First-principles data

compound, symmetry, case, method, result
Ga₃Ni₂Ru, P4/mmm, "gold-for-nickel substitution (Au_Ni), on 1 of 8 sublattice sites", HSE06 hybrid DFT, density of states within about 0.4 eV of the Fermi level 0.269 states/eV per atom
CaLaTi2O6, R32, -, HSE06 hybrid DFT, density of states within about 0.4 eV of the Fermi level 0.235 states/eV per atom
AlInPt₂Mg₄, P6̄m2, -, r2SCAN meta-GGA, density of states within about 0.4 eV of the Fermi level 0.283 states/eV per atom
L10 CuAu, -, "indium-for-gold substitution (In_Au), on 1 of 16 sublattice sites", r2SCAN+D3(BJ)+SOC, density of states within about 0.4 eV of the Fermi level 0.288 states/eV per atom
Ni₃La₄Sb₈, Fmm2, -, r2SCAN meta-GGA, density of states within about 0.4 eV of the Fermi level 0.546 states/eV per atom
Pt₅RhY₂, Pbam, "neutral platinum antisite on the yttrium site (Pt_Y), calculated in a cell of 32 atoms", DFT (PBEsol), density of states within about 0.4 eV of the Fermi level 0.823 states/eV per atom
Sr₄AsP₃F₄, Cm, -, optB88-vdW, density of states within about 0.4 eV of the Fermi level 0.159 states/eV per atom
Cu₄Nb₄TaSi₄, I4/m, "neutral niobium vacancy (V_Nb), calculated in a cell of 26 atoms", mBEEF, density of states within about 0.4 eV of the Fermi level 0.396 states/eV per atom
Sr₄SbTe₃, Pm3̄m, "neutral tellurium vacancy (V_Te), calculated in a cell of 32 atoms", HSE12s, density of states within about 0.4 eV of the Fermi level 0.431 states/eV per atom
LuIr3B2, P6/mmm, "neutral Lu vacancy, 36-atom cell", r2SCAN+SOC, density of states within about 0.4 eV of the Fermi level 0.344 states/eV per atom
NbTi₄N₄, I4/m, "neutral niobium vacancy (V_Nb), calculated in a cell of 36 atoms", r2SCAN meta-GGA, density of states within about 0.4 eV of the Fermi level 0.389 states/eV per atom
Pb₃InZr₅, P6₃/mcm, "molybdenum-for-zirconium substitution (Mo_Zr) (7-fold site), on 1 of 20 sublattice sites", DFT (PBEsol), density of states within about 0.4 eV of the Fermi level 0.647 states/eV per atom
MoW₂Ta, Pmmm, "neutral tungsten vacancy (V_W) (next to 4 Mo and 4 W), calculated in a cell of 32 atoms", LAK, density of states within about 0.4 eV of the Fermi level 0.547 states/eV per atom
CoIr₃Si₂, Pmc2₁, "neutral cobalt antisite on the iridium site (Co_Ir) (next to 8 Ir and 5 Si), calculated in a cell of 24 atoms", OFR2, density of states within about 0.4 eV of the Fermi level 0.607 states/eV per atom; spin polarisation near the Fermi level -10.85 %; net spin moment of the cell 6.216 μB; largest spin moment on one atom 1.253 μB
Nb5Si2P, Fmmm, -, SOGGA11, density of states within about 0.4 eV of the Fermi level 0.526 states/eV per atom
In₃AgAu₁₂, Amm2, "neutral indium vacancy (V_In) (site 2 of 2), calculated in a cell of 32 atoms", HSE06 hybrid DFT, density of states within about 0.4 eV of the Fermi level 0.263 states/eV per atom